tantalum gallium carbide Ta₃GaC [Cmcm] / r2SCAN meta-GGA / volume: 14.6 Å³ per atom
calcium palladium antimonide Ca₅Pd₂Sb [I4/mcm], neutral vacant Ca site / r2SCAN meta-GGA / change of the net moment by a vacancy: 0.00 μB
Ag₂ZnSnS₄ (silver zinc tin sulfide) [I4̄2m] / a fit to the RPA's screening (on r2SCAN's bands) / inverse range of the screening: 1.24 Å⁻¹
sodium barium tantalum oxide Na₂BaTa₂O₇ [I4/mmm] / r2SCAN+rVV10 / volume: 13.5 Å³ per atom